## amorphous In-Ga oxide (In:Ga = 1:2), Ga atom (bonded to 5 O at 1.87 to 1.98 Å) (the higher in coupling of 2 such), defect-free, quenched sample 7
LAK on r2SCAN geometries results
remark: such values missed their lab check; a learned potential made the glass
quadrupole coupling C_Q of ⁷¹Ga: 12.5 MHz

## perovskite SrTiO3 with 4 Sr replaced by Nd and 4 Ti by Al in a supercell of 8 formula units, stress-free SQS, single configuration, sp. gr. Cc, pseudocubic c ≥ b ≥ a
r2SCAN+rVV10 results
remark: not checked against measurements
lattice constant a: 3.806 Å
lattice constant b: 3.829 Å
lattice constant c: 3.829 Å
volume per formula unit: 55.80 Å³
mean bond angle at the anions that join octahedra: 166.3 degrees
largest deviation of a cell angle from 90°: 0.3 degrees

## clean Si(001)-2×1, neutral S atom on Si's site, 2.36 nm² cell
rev-vdW-DF2//r2SCAN+rVV10 results
remark: r2SCAN+rVV10 missed its lab check; its electronic state is in doubt; the reference's carrier lies at the surface, so it depends on that one's depth
segregation energy from the ninth atomic layer to the third atomic layer (under a dimer row) (negative if favourable): -0.99 eV
segregation energy from the ninth atomic layer to the fourth atomic layer (between the dimer rows) (negative if favourable): -0.25 eV

## tungsten carbide (WC) [P-6m2, hexagonal], random substitution of tungsten by molybdenum, c = 2.9/100 per lattice site, or 6% relative to W sites only
r2SCAN on PBEsol geometries results
density of states at the Fermi level: 0.14 states/(eV atom)

## hydroxylated α-Al2O3(0001), with 15.3 bridging OH per nm², then modified (added HF: 0.7 per nm²), recoil ejection of F from the surface, single recoil event of 9.583 eV, F knocked outward at 0° to the surface normal, starting 3.22 Å below the highest atom, 2 F-Al bonds to the substrate, 1.37 nm² supercell at 0 K
r2SCAN molecular dynamics results
greatest force pulling the F back: 2.76 eV/Å
rise of the F at the greatest force: 0.63 Å
angle of its flight from the normal (as the F comes clear): 3 degrees
kinetic energy of its lateral motion (as the F comes clear): 0.01 eV
kinetic energy of the slab (as the F comes clear): 0.63 eV
largest displacement in the slab (as the F comes clear): 0.40 Å

## Pca2₁ Hf0.5Zr0.5O2 with 6.25% Sn on the cation sites, (001)-oriented film at +2% biaxial strain, single Hf15Zr15Sn2O64 special quasirandom structure, lowest unconstrained polarization-switching path found for 32 formula units
r2SCAN+rVV10 results
remark: not checked against measurements; the path passes a structure below both polar states; its saddle is one of uniform reversal
switching barrier: 10.8 meV per formula unit

## beta-Ga2O3 (010) (clean surface), B atom (in BCl2; bonded to 2 Cl, and to 2 O of the surface) of reacted BCl3 (split into BCl2 (on Ga and O) and Cl (on Ga)), adsorbed at a surface density of 0.73 × 10¹⁴ per cm²
r2SCAN ΔSCF on r2SCAN+rVV10 geometries results
remark: not checked against measurements; the surface is metastable, as it has a lower form; other products may be lower
core-level B 1s binding-energy shift (relative to B bonded to 3 Cl in gaseous BCl3): -0.66 eV
initial-state part of the B 1s shift (relative to B bonded to 3 Cl in gaseous BCl3): 0.61 eV
final-state (screening) part of the B 1s shift (relative to B bonded to 3 Cl in gaseous BCl3): -1.27 eV

## N_O-H complex near the a-HfO2/a-In2O3 interface, 5.5 Å from interface 1 on the amorphous In2O3 side
HISS results
remark: one site in one model; one charge is only metastable; the glass itself may hold the carrier; the passivant doesn't stay bonded at the defect; includes a wider rearrangement of the stack; an unsure charge correction; its depth differs with its charge; the same calculation in HSE06 missed its lab check
transition level above valence band of amorphous In2O3 (+6/0): 3.09 eV